Computed values

SnCdK2 (Cmcm) by HSE06 hybrid DFT => calculated direct band gap 0.661 eV
ThOI2 (R3m) by revM11 => calculated direct band gap 7.450 eV